Task: estimate the PET-MAD-S 1.6 (machine-learned potential) result for BeCu2SiTeSe3 in P1.
Answer: enthalpy of formation -0.43 eV/atom

Q: What does LAK give for HfTaW2Ge2 in P4mm?
A: The enthalpy of formation is -0.15 eV/atom.

Q: What does MACE-MPA-0 (machine-learned potential) give for Ca2Ag2MnNi7 in Pm?
A: The enthalpy of formation is -0.06 eV/atom.

Task: estimate the r2SCAN result for HfNb4C5 in R-3m.
Answer: enthalpy of formation -0.81 eV/atom